Compound; Symmetry; Theory; Result
orthorhombic Ca₄N₂S; Cmcm, orthorhombic; r2SCAN; "average atomic basin volume of calcium from Bader analysis 13.9 Å^3; average atomic basin volume of nitrogen from Bader analysis 22.3 Å^3; average atomic basin volume of sulfur from Bader analysis 32.3 Å^3"
monoclinic Fe₄Mn₈Y; Cm, monoclinic; r2SCAN; volume per atom 14 Å^3/atom
hexagonal CuGeSe₇Tb₃; P6₃, hexagonal; r2SCAN; "Cu–Se nearest-neighbor distance 2.34 Å; Ge–Se nearest-neighbor distance 2.34 Å; Tb–Se nearest-neighbor distance 2.86 Å"
trigonal CaO₆SiTe; P3̄1c, trigonal; r2SCAN shifted to the HSE06 gap; "long-wavelength index of refraction 1.78; electronic part of the relative permittivity (εel) 3.17; n at 589 nm 1.80; optical anisotropy Δn in the long-wavelength limit 0.074; birefringence at a wavelength of 589 nm 0.079; Abbe number Vd 55"
Ta5W4Zn; P4/mmm; r2SCAN; g(EF) 0.65 per eV per atom
hexagonal Ir₂Sc; P6₃/mmc, hexagonal; r2SCAN; "450 nm reflectance 64 %; 550 nm reflectance 65 %; 633 nm reflectance 66 %; 650 nm reflectance 65 %"
trigonal La₂O₁₈Te₆W; P3c1, trigonal; HSE06; "theoretical smallest direct gap 3.84 eV; theoretical band gap with SOC 3.71 eV; theoretical minimum direct band gap with spin-orbit coupling 3.80 eV"
Cs6ScS4; P63mc; r2SCAN+rVV10; "average QTAIM charge of Cs 0.69 e; average QTAIM charge of Sc 1.77 e; average QTAIM charge of S -1.44 e"